Calculated properties

Formula & Functional & Result \\
\hline
L21 Co$_2$FeAl (100) on a hexagonal BeO (10$\bar{1}$0) substrate & r2SCAN+rVV10 & shortest interatomic distance across the interface 2.04 Å; interface dipole Δ 0.469 eV \\
β-ThCl$_4$ (001) on a SiC (100) (F$\bar{4}$3m) substrate & r2SCAN+rVV10 & shortest interatomic distance across the interface 2.05 Å \\
monoclinic TiO (001) on a cubic Ar (110) substrate & r2SCAN+rVV10 & shortest interatomic distance across the interface 2.81 Å; interface dipole Δ 0.582 eV \\
I4/mcm Nb5Si3(100) on Fm-3m BaS(100) & r2SCAN+rVV10 & shortest interatomic distance across the interface 2.51 Å \\
P6/mmm ScB2(0001) on P63mc AlN(0001)A & r2SCAN+rVV10 & shortest interatomic distance across the interface 1.38 Å; interface dipole Δ 0.0952 eV \\
1T-PdTe$_2$ (0001) on a rhombohedral GaF$_3$ (01$\bar{1}$2) substrate & r2SCAN+rVV10 & shortest interatomic distance across the interface 2.95 Å; interface dipole Δ -0.939 eV \\
hexagonal ZnO (0001)A on a cubic C (111) substrate & r2SCAN+rVV10 & shortest interatomic distance across the interface 1.35 Å \\
orthorhombic Y$_3$Ge$_4$ (001) on a tetragonal BaSrTi$_2$O$_6$ (100) [perovskite (110)] substrate & r2SCAN+rVV10 & shortest interatomic distance across the interface 2.10 Å; interface dipole Δ -0.836 eV \\